Calculated properties

When the point defect N_Si in beta-N4Si3 (P63/m) (charge -2, spin 1/2, about C1 symmetry) is calculated with DD-PBE0 on HSE06 geometries, the total spin population on the N atoms is 0.93 electrons and the total spin population on the Si atoms is 0.07 electrons.